{"formula": "gas-phase ion-pair formation e⁻ + YCl2(NEt2) → YCl2⁻ + NEt2⁺ (rearranged) + e⁻", "xc": "B2GP-PLYP-D3(BJ)//ωB97X-D3(BJ)", "remark": "not checked against measurements", "thermochemical threshold energy at 0 K [eV]": 7.39}
{"formula": "the gas-phase protolysis TaH(CH3O)4 + H2 → TaH2(CH3O)3 + CH3OH", "xc": "transition-state theory with Eckart tunneling on ωB97M-V//ωB97X-D3(BJ)", "remark": "this method missed its lab check on rates", "log10 of the reaction probability per collision (100 °C, high-pressure limit)": -20.9, "log10 of the reaction probability per collision (200 °C, high-pressure limit)": -17.2, "log10 of the reaction probability per collision (300 °C, high-pressure limit)": -14.9, "log10 of the reaction probability per collision (400 °C, high-pressure limit)": -13.2}
{"formula": "ScBr3 + Al(C2H5)3 → Sc(C2H5)Br2 + Al(C2H5)2Br (gas-phase ligand exchange)", "xc": "r2SCAN-D4//ωB97X-D3(BJ)", "remark": "not checked against measurements", "reaction enthalpy at 298 K [kJ/mol]": 17.8}
{"formula": "Mn solute at the Σ9 (114)[1-10] STGB in fcc Ir", "case": "substitutional solute on the Ir site, 0.8 atoms nm⁻²", "xc": "PBEsol", "remark": "a lower structure may exist", "magnetic moment of the Mn solute [μB]": 3.33}
{"formula": "gaseous AlMe(NMe2)", "case": "name: (dimethylamido)(methyl)aluminium", "xc": "G0W0@ωB97X-D3(BJ)//ωB97X-D3(BJ)", "remark": "not checked against measurements", "binding energy of occupied level 1 (counted from the highest, with levels of like energy grouped) [eV]": 7.5, "binding energy of occupied level 2 (counted from the highest, with levels of like energy grouped) [eV]": 8.6, "binding energy of occupied level 3 (counted from the highest, with levels of like energy grouped) [eV]": 10.6, "binding energy of occupied level 4 (counted from the highest, with levels of like energy grouped) [eV]": 11.1, "binding energy of occupied level 5 (counted from the highest, with levels of like energy grouped) [eV]": 12.5, "binding energy of occupied level 6 (counted from the highest, with levels of like energy grouped) [eV]": 12.9}
{"formula": "clean Si0.25Ge0.75(001)-2×1", "case": "band of the bend of SiH bonded to two Ge and Si (2 modes per cell) at the reacting site after the step SiH3CH3(g) → SiH2CH3* + H* (at the two atoms of one dimer (bare Si and bare Si)), 2.5 nm² supercell", "xc": "PBEsol", "remark": "not checked against measurements; the product may have lower forms", "infrared intensity (per cell, field normal to the surface) [km/mol]": 0.1}
{"formula": "hydroxylated α-cristobalite SiO2(101) with 4.9 single silanols per nm²", "case": "reaction O-H* + SiMe3(OMe) + NH3 → O-SiMe3* + MeOH + NH3 (first ligand exchange), surface cell area 1.63 nm²", "xc": "ωB97M-V//r2SCAN+rVV10", "remark": "r2SCAN+rVV10 missed its lab check on barriers; a higher saddle may lie on the way; a lower path may exist; the saddle covers only a later part of the step; the saddle covers only part of the step", "reverse barrier (from the adsorbed products) [eV]": 1.25}
{"formula": "indium gallium oxide (amorphous, 2 In per 1 Ga)", "case": "O atom (neighbours Ga at 1.88 Å (which has 5 O), In at 2.11 Å (6 O), In at 2.11 Å (6 O); 3.14 Å from the defect) at interstitial H (charge -1; as H on metal; nearest metals In at 1.8 Å, Ga at 2.5 Å, Ga at 2.8 Å, Ga at 2.9 Å and Ga at 3.0 Å)", "xc": "HSE06 ΔSCF on r2SCAN geometries", "remark": "not checked against measurements; a learned potential made the glass; usually not the lowest form at this charge; includes a lasting rearrangement of the glass; without the cell's charged background, about 0.2 eV higher per unit of positive charge", "core-level O 1s binding-energy shift (relative to its element's mean in the defect-free film) [eV]": -0.45}
{"formula": "amorphous Ga-Zn oxide (Ga:Zn = 2:1)", "case": "O atom (bonded to 2 Ga and 1 Zn; to 3 Ga without the defect; 1.82 Å from the defect) at an O vacancy (charge +2; the missing O was bonded to 2 Ga and 1 Zn; nearest metals Zn at 1.8 Å, Ga at 2.1 Å, Ga at 2.6 Å, Zn at 3.0 Å and Ga at 3.3 Å)", "xc": "r2SCAN", "remark": "not checked against measurements; a learned potential made the glass; without the cell's charged background, about 0.2 eV higher per unit of positive charge; with the core hole its sign may differ", "initial-state O 1s binding-energy shift (relative to its element's mean in the defect-free film) [eV]": 0.01, "initial-state O 1s binding-energy shift (relative to the same atom without the defect) [eV]": 0.34}
{"formula": "zinc-blende GaP", "sg": "F-43m", "case": "Mg atom occupying a Ga lattice site adjacent to an O atom occupying a P lattice site, charge -1, spin 1/2, about Cs symmetry, nucleus: P with 4 Ga at 2.36 to 2.38 Å, 2.38 Å from the atom with the most spin", "xc": "DD-PBE0 on HSE06 geometries", "remark": "the isotropic part lacks core polarization", "isotropic ³¹P hyperfine coupling a [MHz]": 52.3, "axial ³¹P hyperfine coupling b (A∥ = a + 2b) [MHz]": 11.4}
{"formula": "α-quartz GeO2", "sg": "P3121", "case": "Al atom occupying a Ge lattice site adjacent to a P atom occupying a Ge lattice site, charge 0, C1 symmetry, local vibrational mode: the 11th highest of 12, in a phonon gap", "xc": "r2SCAN", "remark": "may lie within the host's longitudinal optical band", "share of the mode's kinetic energy (on an O 1.73 Å from the defect's Al, the higher in share of 2 such)": 0.19, "share of the mode's kinetic energy (on the defect's Al)": 0.13, "share of the mode's kinetic energy (on a nearby Ge)": 0.08, "share of the mode's kinetic energy (on an O 1.73 Å from the defect's Al, the lower in share of 2 such)": 0.07, "share of the mode's kinetic energy (on an O 1.50 Å from the defect's P)": 0.06, "share of the mode's kinetic energy (on an O 1.74 Å from the defect's Al)": 0.06}
{"formula": "aqueous-phase [As(C4H3O6)(OH)]−", "case": "trigonal pyramidal, singlet, ligand bound by 1 alcohol O and 1 carboxyl O, protonated at alcohol O; ligand, in any protonation state: L-tartrate", "xc": "B3LYP-D4/C-PCM with no outer waters", "bond length from As to the ligand's alcohol O [Å]": 1.825, "bond length from As to the ligand's carboxyl O [Å]": 1.911, "bond length from As to hydroxide [Å]": 1.781}